1. Mo₆Se₇ (R3), (10-11) face: r2SCAN meta-GGA (remark: on the first side of (10−11), N next to Mo, H to Se) dissociation barrier of adsorbed NH₃ (r2SCAN) 0.98 eV, r2SCAN transition-state energy for NH₃ dissociation -0.43 eV, r2SCAN dissociative adsorption energy of NH₃ (adjacent fragments) -1.17 eV
2. CrNi₁₄Si (Pmmm), (011) face: r2SCAN meta-GGA (remark: on the CrNi7 side of (011), N next to Cr, H to Cr and Ni) dissociation barrier of adsorbed NH₃ (r2SCAN) 1.01 eV, r2SCAN transition-state energy for NH₃ dissociation -0.18 eV
3. Sr4ON (P2/m), (001) surface: r2SCAN meta-GGA (remark: on (001), next to Sr) dissociation barrier of adsorbed NH₃ (r2SCAN) 0.61 eV, r2SCAN transition-state energy for NH₃ dissociation -0.19 eV, r2SCAN dissociative adsorption energy of NH₃ (adjacent fragments) -2.25 eV
4. BaSrGe (Pnma), (001) face: r2SCAN meta-GGA (remark: on (001), N next to Ba and Sr, H to Ba, Ge and Sr) dissociation barrier of adsorbed NH₃ (r2SCAN) 0.63 eV, r2SCAN transition-state energy for NH₃ dissociation -0.06 eV
5. Ca3VAs3 (Pnma), (001) surface: r2SCAN meta-GGA (remark: on (001), N next to Ca, H to As and Ca) dissociation barrier of adsorbed NH₃ (r2SCAN) 0.76 eV, r2SCAN transition-state energy for NH₃ dissociation -0.12 eV
6. Ba4Zn2O (P4/mmm), (001) surface: r2SCAN meta-GGA (remark: on the BaO side of (001), N next to Ba, H to Ba and O) dissociation barrier of adsorbed NH₃ (r2SCAN) 0.13 eV, r2SCAN transition-state energy for NH₃ dissociation -0.44 eV
7. LiCu₃Si (Cmcm), (001) face: r2SCAN meta-GGA (remark: on (001), nearest to Cu and Li) dissociation barrier of adsorbed NH₃ (r2SCAN) 1.42 eV, activation barrier Ea for dissociative adsorption of NH₃(g) calculated with the r2SCAN functional 0.68 eV, r2SCAN dissociative adsorption energy of NH₃ (adjacent fragments) -0.16 eV, r2SCAN transition-state energy for NH₃ dissociation 0.68 eV
8. CaNi₄In (F-43m), (100) face: r2SCAN meta-GGA (remark: on (100), nearest to Ni) dissociation barrier of adsorbed NH₃ (r2SCAN) 0.75 eV, r2SCAN transition-state energy for NH₃ dissociation -0.12 eV, r2SCAN dissociative adsorption energy of NH₃ (adjacent fragments) -1.11 eV
9. LaZr₄C₂N₃ (R-3m), (10-110) face: r2SCAN meta-GGA (remark: on (1 0 −1 10), N next to La, H to La and N) dissociation barrier of adsorbed NH₃ (r2SCAN) 0.41 eV, r2SCAN transition-state energy for NH₃ dissociation -0.39 eV
10. CaY₄GaS₄ (I4/m), (001) face: r2SCAN meta-GGA (remark: on (001), N next to Y, H to Ga and Y) dissociation barrier of adsorbed NH₃ (r2SCAN) 0.87 eV, r2SCAN transition-state energy for NH₃ dissociation -0.09 eV
11. Sr₂LaIn₅As₆ (P3m1), (11-20) face: r2SCAN meta-GGA (remark: on (11−20), N next to La and Sr, H to As and La) dissociation barrier of adsorbed NH₃ (r2SCAN) 0.76 eV, r2SCAN transition-state energy for NH₃ dissociation -0.32 eV
12. ThAu₂AlSi (P4/nmm), (103) face: r2SCAN meta-GGA (remark: on (103), nearest to Al and Th) dissociation barrier of adsorbed NH₃ (r2SCAN) 1.01 eV, r2SCAN transition-state energy for NH₃ dissociation -0.12 eV
13. Y₄GaTe₃ (Cmcm), (010) face: r2SCAN meta-GGA (remark: on (010), next to Y) dissociation barrier of adsorbed NH₃ (r2SCAN) 1.98 eV, activation barrier Ea for dissociative adsorption of NH₃(g) calculated with the r2SCAN functional 1.15 eV, r2SCAN transition-state energy for NH₃ dissociation 1.15 eV
14. orthorhombic zinc tin nitride (Pna2₁), (010) face: r2SCAN meta-GGA (remark: on (010), N nearest to Sn, H to N) dissociation barrier of adsorbed NH₃ (r2SCAN) 0.10 eV, r2SCAN transition-state energy for NH₃ dissociation -1.43 eV
15. Th4Ge3Bi (Pm-3m), (100) surface: r2SCAN meta-GGA (remark: on the ThGe side of (100), N next to Th, H to Ge and Th) dissociation barrier of adsorbed NH₃ (r2SCAN) 0.88 eV, r2SCAN transition-state energy for NH₃ dissociation -0.16 eV, r2SCAN dissociative adsorption energy of NH₃ (adjacent fragments) -0.87 eV
16. HfNi₁₄Al (P4/mmm), (101) face: r2SCAN meta-GGA (remark: on the HfNi7 side of (101), N next to Hf, H to Hf and Ni) dissociation barrier of adsorbed NH₃ (r2SCAN) 0.75 eV, r2SCAN transition-state energy for NH₃ dissociation -0.6 eV